DFT results

HSE06 on r2SCAN geometries predicts that an O atom (bonded to 2 In and 2 Zn at 1.98 to 2.13 Å) in amorphous InGaZnO4 (cooled at 270 K/ps) (defect-free, quenched sample 4) (remark: such values missed their lab check; a learned potential made the glass) has a quadrupole coupling C_Q of ¹⁷O of -1.20 MHz.